Calculated properties

a mean-field microkinetic model on rev-vdW-DF2 (worse than guessing on published processes) gives thermal ALD of Ir on Ir(211) from Ir(CH2CHCH2)(CO)3, then O3, then H2 (doses: 10 Pa for 2 s then 100 Pa for 10 s then 100 Pa for 10 s, with 5 s purges) (remark: this model missed its lab check; every site acts as a step edge in the model; the precursor already loosens a ligand as it lands; the model has no sink for the precursor's carbon, so any that stays limits growth; by-products leave only because the model's crowding weakens their binding; unlimited, CVD-like growth from an endless supply of gas, with solid C favoured) a net growth per cycle (GPC) of Ir at 100 °C of 57 atoms/nm², a net growth per cycle (GPC) of Ir at 200 °C of 420 atoms/nm² and a net growth per cycle (GPC) of Ir at 300 °C of 67 atoms/nm².
RPBE//rev-vdW-DF2 predicts that SiH2I2* → SiHI2* + H* on δ-Ni2Si(100) (b < a < c), Ni-terminated, 13.4 Si nm⁻² precoverage (slab area 1.05 × 10⁻¹⁴ cm² per cell) (remark: the surface itself rearranges; it binds differently on the clean surface) has a transition-state destabilisation relative to the clean surface, both energies referenced to the gas (positive = less stable) of 2.17 eV.
RPBE on r2SCAN geometries gives one impact of a neutral 25 eV Ar atom on chlorine-terminated silicon (111) surface with one Cl on each topmost atom (straight down the normal, aimed 1.72 Å off the Cl atom sitting 2.1 Å above the top and 1.72 Å off the Si atom at the top, slab at 0 K, at the point of strongest force on the projectile) (remark: not checked against measurements; one trajectory, not a mean) a potential energy V (zero for the slab at rest with the projectile far away) of 13.69 eV.
r2SCAN-D4//ωB97X-D3(BJ) gives the gas-phase oxygen transfer WCp2 + N2O → WOCp2 + N2 (remark: the same calculation in ωB97M-V missed its lab check on activation energies; strong spin-orbit coupling is left out; a far lower saddle may exist) a 298 K activation enthalpy for the triplet channel measured from the separated-reactant asymptote of 45.4 kJ mol⁻¹.
r2SCAN+rVV10 predicts that a capacitor at V = 0 (film: wurtzite Al0.67Sc0.33N (0001), both electrodes: TiN (111) with Ti termination) (8 cation planes thick, ordered alloy with zigzag chains of the rarer cation, rock-salt TiN strained to fit the film, single domain, with Mg in place of all the outermost cations at its top interface, polarized toward the top interface, planes counted from the interface that the polarization points away from) (remark: not checked against measurements; the electrode is strained by up to 5.6%; an interface reacted) has a Fermi-level density of states of cation layer 1 of 0.073 per eV per cation, a Fermi-level density of states of cation layer 2 of 0.0084 per eV per cation, a Fermi-level density of states of cation layer 3 of 0.0010 per eV per cation, a Fermi-level density of states of cation layer 4 of 0.00021 per eV per cation, a Fermi-level density of states of cation layer 5 of 0.00090 per eV per cation and a Fermi-level density of states of cation layer 6 of 0.0041 per eV per cation.
r2SCAN gives a strontium-for-lithium substitution in ferroelectric lithium tantalate (R3c, No. 161) a nearest-neighbour Sr–O distance, charge state +1 of 2.28 Å and an off-center displacement of Sr (charge state +1) of 0.49 Å.
r2SCAN gives Si on Sb's site in zinc-blende GaSb (F-43m) (charge -1, Td symmetry) a mean bond length d_Si–Ga from the defect Si to its 4 nearest Ga atoms (64-atom host supercell, 1×1×1 k-mesh) of 2.431 Å and a net integrated spin magnetization of 0 Bohr magnetons.
rev-vdW-DF2 predicts that fluorine ingress at the Ni/Si-terminated (010) face of NiSi (with b < a < c, the weakest-bound member of an adsorbed layer of F at 5.2 atoms/nm² (3 per cell), the others staying on the surface, from the most stable surface site into the most stable site in the first 2.15 Å beneath the surface) (remark: not checked against measurements; rough, as the saddle is mainly a motion of other atoms; the saddle leads to a state with a displaced host atom) has a ZPE correction to the activation energy of -0.01 eV and an attempt frequency at 300 °C of 2.3e+12 s⁻¹.
rev-vdW-DF2 gives a bilayer of MoSiGeN4 (N-Si-N-Mo-N-Ge-N from the bottom) in AbBcBbA BcCaCcB stacking (sites lettered from the bottom, anions in capitals) (remark: not checked against measurements) a VBM relative to the vacuum level above of -5.943 eV and a vacuum-aligned CBM (top-side vacuum reference) of -5.019 eV.
G0W0@r2SCAN + r2SCAN+rVV10 relaxation energies gives Cu on Zn's site in MgZnSe2 (P-4m2) (an ordered alloy) (remark: less sure for a partly filled d or f shell; the host's gap may be too narrow; not converged with the cell's size; not checked against measurements) a transition level ε(0/-) measured from the VBM of 1.56 eV.
r2SCAN+rVV10 gives the band of the bend of OH bonded to Si (mixed with the Si-O stretch of OH bonded to Si; motion of the slab's own bonds; 5 modes per cell) at the reacting site after the step Hf-O-H* + ZrCl4 → Hf-O-ZrCl3* + HCl (earlier: HfCl4 binds at O-H and loses Cl as HCl, then H2O replaces the grafted group's Cl with OH, releasing HCl (three times)) on α-cristobalite SiO2(101) with 4.9 single silanols per nm² (1.6 nm² cell) (remark: the product may have lower forms) a share of the assigned vibration in the band of 53 %.
HSE06 predicts that titanium in an interstitial position in germanium-I (at the measured lattice, charge +2, spin 1, about C3v symmetry, nucleus: Ge with 4 Ge at 2.44 to 2.45 Å, 6.19 Å from the atom with the most spin, mean of 6 alike) (remark: the isotropic part lacks core polarization) has an isotropic ⁷³Ge hyperfine constant of -1.44 MHz and an anisotropic ⁷³Ge hyperfine coupling constant b (A∥ = a + 2b) of -0.07 MHz.
HSE06 on r2SCAN geometries predicts that an O atom (bonded to 4 Zn; 3.39 Å from the defect) at interstitial H (charge +1; as a hydroxyl; nearest metals Zn at 2.3 Å, Zn at 2.4 Å, Ga at 2.8 Å, Zn at 3.1 Å and Ga at 3.2 Å) in amorphous 1:1:2 indium-gallium-zinc oxide (remark: such values missed their lab check; a learned potential made the glass) has an electric quadrupole coupling constant C_Q of the O-17 nucleus of -3.00 MHz.
LAK on r2SCAN geometries gives an In atom (bonded to 6 O at 2.10 to 2.36 Å) (the highest in coupling of 3 such) in a-InGaO (In:Ga = 3:1) (melt-quench model no. 8, without defects) (remark: such values missed their lab check, which had only other elements; a learned potential made the glass; the sign means little, as η is near 1) a ¹¹⁵In nuclear quadrupole coupling constant (C_Q) of 144 MHz.
r2SCAN+rVV10 predicts that the band of the less bonded S-H stretch of hydrogen-bonded SH2 bonded to Zn (the higher in wavenumber of 2 such; one mode per cell) at the reacting site after the step S-H* + SiMe3(NMe2) → S-SiMe3* + HNMe2 on zinc-blende ZnS(110), with one H2S for each top Zn, a third of them split into SH and H (1.2 nm² cell) (remark: not checked against measurements; the product may have lower forms) has an infrared band strength per cell for out-of-plane polarisation of 6.3 km/mol.
r2SCAN gives a boron-for-aluminum substitution adjacent to a calcium-for-aluminum substitution in wurtzite aluminum nitride (P6_3mc, No. 186) (charge -1, Cs symmetry, local vibrational mode: the 2nd highest of 3) (remark: may lie within the host's longitudinal optical band) a harmonic wavenumber ν̃ of 913 cm-1 and a harmonic local-mode frequency with boron-10 substituted for the defect's boron-11 atom of 931 cm-1.
HSE06 gives Y on Hf's site next to a vacancy of O in HfZrO4 (Pc) (polar orthorhombic phase, Hf and Zr in alternate (001) planes, charge 0, spin 1/2, on the O site with 2 Hf and 1 Zr at a mean 2.11 Å, about C1 symmetry, nucleus: Zr with 6 O at 2.03 to 2.22 Å, with the most spin) (remark: the isotropic part lacks core polarization) an axial hyperfine parameter b of ⁹¹Zr (defined by A∥ = a + 2b) of -12.9 MHz.
G0W0@r2SCAN + r2SCAN relaxation energies gives a silver-for-beryllium substitution in wurtzite beryllium oxide (P6_3mc, No. 186) (remark: less sure for a partly filled d or f shell; an unsure finite-size correction; the host's gap may be too narrow; not converged with the cell's size; not checked against measurements) a transition level ε(-/3-) measured from the VBM of 10.03 eV.
rev-vdW-DF2 gives a parallel-oriented bilayer of GaSe-type AlS sliding with AbbA BccB as the initial and AbbA CaaC as the final stacking (stacking listed bottom to top, anions in uppercase) (remark: not checked against measurements) a FK-model line energy of a shear stacking boundary of 0.660 eV/nm, a line energy of a tensile domain wall in the Frenkel-Kontorova model of 1.072 eV/nm and a tensile DW width (FK model) of 7.16 nm.
harmonic transition-state theory on optB88-vdW//rev-vdW-DF2 gives iodine loss from adsorbed SiH2I2 (SiH2I2* → SiH2I* + I*) on the Si-terminated C54-TiSi2(111) slab carrying 3.7 preadsorbed N(CH3)2/nm² (slab area 1.36 × 10⁻¹⁴ cm² per cell) (remark: the same calculation in rev-vdW-DF2 missed its lab check on clean surfaces' barriers; the layer rearranges into a higher form than its reference, and a lower one may exist) a log10(k_rev/s⁻¹) at 300 °C, per site at unit coverages of 3.3.
optB88-vdW on rev-vdW-DF2 geometries predicts that an ordered monolayer of the phosphonic acid C10H6F17O3P (R-PO(OH)2 → RPO3H* + ½ H2, R = 1H,1H,2H,2H-perfluorodecyl) on bare Ti(0001) (2.69 molecules per nm², 1 per cell) (remark: this kind of calculation missed its lab check; r2SCAN+rVV10's magnetism here may be an artefact; such changes were mostly too negative; noisy by about 0.05 eV; a packing that reacted further is lower, so the layer may not last; without spin, though the layer may be magnetic) has a Φ_coated − Φ_uncoated of -0.91 eV.
rev-vdW-DF2 on r2SCAN+rVV10 geometries predicts that the reaction Al-O + H2O → Al-OH + H-O of one molecule with one Al-O bond in amorphous phase of LaAlO3 (Al–O scission at a site chosen as representative, 1.75 Å bond, target Al bound to 4 O, leaving-group O shared by 2 Al and 2 La at 85°, 121° and 126° to the cleaved bond) (remark: not checked against measurements; a learned potential made the glass; other bonds change too; the search is unsure in glasses with a metal) has an energy of the unreacted molecule adjacent to the bond vs. the isolated molecule and guest-free glass of 0.63 eV.
r2SCAN+rVV10//rev-vdW-DF2 predicts that the reaction H2O2* → 2 OH* on Rh(111) precovered with 3.0 CH2CHCH2 per nm² (1.01 nm² cell) (remark: the same calculation in rev-vdW-DF2 missed its lab check on clean surfaces' barriers; the slab's lower magnetic state isn't used; the clean surface's value is doubtful) has a transition-state destabilisation relative to the clean surface, both energies referenced to the gas (positive = less stable) of 0.10 eV.
r2SCAN+rVV10 predicts that bare SrO-terminated tetragonal SrTiO3(001) after adsorption of 0.8 HF per nm² (periodic surface cell, 1.21 nm² in area) has a q_F from Bader charge analysis, averaged over added F with 2 Sr in the first coordination shell of -0.86 e and an average F-Sr distance for added F with 2 bonded Sr neighbors of 2.471 Å.
a mean-field microkinetic model on r2SCAN+rVV10//rev-vdW-DF2 (worse than guessing on published processes) gives thermal ALD of MoSi2 on Mo/Si-terminated tetragonal MoSi2(110) from MoF5, then Si2H6 (doses: 10 Pa for 2 s then 100 Pa for 10 s, with 5 s purges) (remark: this model missed its lab check; growth from the precursor alone may be false; some by-products' volatility is assumed; no growth of MoSi2; that may be false, as this functional puts deposition too far uphill) a net growth per cycle (GPC) of Mo at 100 °C of 0.00 atoms/nm² and a net growth per cycle (GPC) of Si at 100 °C of 0.00 atoms/nm².
HSE06+D3(BJ) predicts that an O vacancy near the a-Al2O3/monolayer-MoS2 interface (site in the amorphous Al2O3 film, 3.8 Å off interface 2, CN = 3 (Al)) (remark: one site in one model; shallow levels aren't counted; a nearby site is lower; a lower state of another sort isn't counted; a lower structure may be missing) has an energetically favoured charge state with the Fermi level at the valence-band maximum of single-layer MoS2 of 2 e and a charge state with the lowest formation energy for EF at the CBM of ML MoS2 of 1 e.
r2SCAN gives an O atom (bonded to 4 Zn; 3.24 Å from the defect) at an O vacancy holding two H (charge 0; as two H on metals; the missing O was bonded to 4 Zn; nearest metals Zn at 2.0 Å, Zn at 2.1 Å, Zn at 2.4 Å, Zn at 2.8 Å and Zn at 2.9 Å) in a-GaZnO (Ga:Zn = 1:5) (remark: not checked against measurements; a learned potential made the glass; includes a lasting rearrangement of the glass; with the core hole its sign may differ) an initial-state ΔBE(O 1s) vs. the O mean in the defect-free film of 0.12 eV and an O 1s binding energy shift in the initial-state approximation, relative to the same atom without the defect of 0.12 eV.
HSE06 gives Nb on Ca's site in CaF2 (Fm-3m) a nearest-neighbour Nb–F distance, charge state 0 of 2.32 Å, an off-center displacement of Nb (charge state 0) of 0.00 Å, a nearest-neighbour Nb–F distance, charge state -1 of 2.45 Å and an off-center displacement of Nb (charge state -1) of 0.03 Å.
LAK on r2SCAN+rVV10 geometries predicts that 2H-phase MoTe2 (P63/mmc) with 6.25% substitution of Se for Te (dopant density 1.6×10²¹ cm⁻³) (layered bulk, neutral dopants in a periodic supercell, undoped r2SCAN+rVV10 lattice parameters, without SOC) (remark: not checked against measurements) has a shift of the lowest split CBM level upon doping of 0.008 eV, a Bloch spectral weight of the lowest-lying level of the split CB edge of 88 %, a shift of the second-lowest split CBM level upon doping of 0.134 eV and a spectral weight of the second-lowest level of the split conduction band edge of 10 %.
LAK with a full core hole on r2SCAN geometries predicts that an O atom (of a hydroxyl; neighbours Zn at 2.06 Å (which has 4 O), In at 2.23 Å (6 O), In at 2.28 Å (5 O); H at 0.982 Å; 0.98 Å from the defect) at interstitial H (charge +1; as a hydroxyl; nearest metals In at 2.4 Å, Zn at 2.5 Å, In at 2.6 Å, Zn at 2.9 Å and In at 3.2 Å) in amorphous In-Zn oxide (In:Zn = 5:1) (1 eV broadening, energy scale calibrated to ZnO's measured peak) (remark: such values missed their lab check; a learned potential made the glass) has a photon energy at which the O K-edge absorption cross section first reaches 0.25 Mb of 533.37 eV, a spectral centroid Ec of the oxygen K-edge absorption in the range 528 to 548 eV of 539.35 eV, an energy of the 1st of 2 peaks in the oxygen K-edge X-ray absorption spectrum of 536.1 eV and an O K-edge XAS peak position (peak 2 of 2) of 545.8 eV.
ωB97M-V/SMD//B3LYP-D4 predicts that the aqueous cleavage of the Si-H bond of SiH(SiH3)2-H (a cluster model of silicon) by water (6 further explicit waters, in pure water, associative path) (remark: this method missed its lab check; the change with temperature is unreliable) has a ΔG‡ at 80 °C (maximum rise in G from the reactants or any prior minimum) of 125.4 kJ mol⁻¹, a decadic logarithm of the Eyring–Polanyi rate per bond in s⁻¹ at 80 °C in neat water of -5.7, a ΔG‡ at 160 °C (maximum rise in G from the reactants or any prior minimum) of 139.5 kJ mol⁻¹ and a decadic logarithm of the Eyring–Polanyi rate per bond in s⁻¹ at 160 °C in neat water of -3.9.
HSE06 ΔSCF on r2SCAN geometries gives a Ga atom (with a share of the trapped electrons; neighbours O at 1.87, 1.91 and 1.95 Å; nearest metal In at 2.63 Å; 1.64 Å from the defect) at an O vacancy with one H 4.0 Å away (charge -1; as H on metal; the missing O was bonded to 2 In and 2 Zn; the metals nearest to the vacant site are Ga at 1.6 Å, In at 1.6 Å, Zn at 2.1 Å, Ga at 3.2 Å and Zn at 3.4 Å) in amorphous 3:1:1 indium-gallium-zinc oxide (remark: not checked against measurements; a learned potential made the glass; it may ionize in a larger cell; metals trap two of the electrons, and in HSE06 such forms are almost never as stable as charge +1; without the cell's charged background, about 0.2 eV higher per unit of positive charge) a Ga 2p binding energy relative to the average for gallium in the defect-free film of -0.41 eV.